r²SCAN+U gives the (10-11) surface of CoLa2MnO6 [R-3] (outermost layer half a layer of Co, subsurface O) a moment within spheres of topmost atoms (Co) of 2.30 μB and a moment within spheres of topmost atoms (Mn) of 2.62 μB. r²SCAN+rVV10 with HSE06 band edges gives lithium replacing magnesium in MgSe2Zn [P-4m2] a zero phonon line (electron capture at charge 0) of 2.33 eV, a relaxation energy (electron capture at charge 0) of 0.47 eV, a mean phonon energy (electron capture at charge 0) of 28 meV, a lower bound on the Huang Rhys factor (electron capture at charge 0) of 16.6, a classical barrier to nonradiative capture (electron capture at charge 0) of 1.87 eV and an emission peak if radiative (electron capture at charge 0) of 1.87 eV.